[LDA] RhPd3 [I4/mmm], (100) surface, 3.9 Å film: net magnetic moment μ = 0.00 Bohr magnetons per atom
[LDA] Rh2Ni3, (0001) film, about 10 Å thick ({111} on the underlying cubic axes): net magnetic moment μ = 0.25 Bohr magnetons per atom
[SOGGA] Nb2V3Mo2 [R-3m], (0001) surface, 6.2 Å film: net magnetic moment μ = 0.67 Bohr magnetons per atom
[PBEsol+SOC] Rh4Ni3Ge [I4/mmm]: net magnetic moment μ = 0.14 Bohr magnetons per atom
[r2SCAN] NbCo6Al5 [Cmmm], (010) surface, 6.1 Å film (remark: doubtful): net magnetic moment μ = 0.34 Bohr magnetons per atom
[r2SCAN] FePtCuNi2 [#6]: net magnetic moment μ = 0.90 Bohr magnetons per atom
[r2SCAN] U2Co2Sn [P4/mbm], (100) surface, 10.8 Å film (remark: doubtful): net magnetic moment μ = 0.64 Bohr magnetons per atom
[LDA] FeCo4Ni4 [#139], (001)-oriented surface, 5.2 Å thick film: net magnetic moment μ = 1.39 Bohr magnetons per atom
[rVV10] VTeSe4 [C2/m], sheet, 3 layers: net magnetic moment μ = 0.17 Bohr magnetons per atom
[PBEsol+U] PuOBr [#129], (100)-oriented surface, 8.1 Å thick film: net magnetic moment μ = 1.67 Bohr magnetons per atom
[LDA] Fe3Pt6MnNi2 [#12] (remark: not the ground state): net magnetic moment μ = 1.38 Bohr magnetons per atom
[HSE06+D3(BJ)] HfZrV2S8 [C2/m], sheet, 2 layers: net magnetic moment μ = 0.17 Bohr magnetons per atom
[PBEsol] YZrCo2 [#123]: net magnetic moment μ = 0.23 Bohr magnetons per atom
[PBEsol+SOC] U2N2Te [#139]: net magnetic moment μ = 0.67 Bohr magnetons per atom
[HSE06] WCr3Al2C2 [#156], (11-20)-oriented surface, 7.2 Å thick film: net magnetic moment μ = 0.77 Bohr magnetons per atom
[HSE06] VFeSb [#194]: net magnetic moment μ = 1.29 Bohr magnetons per atom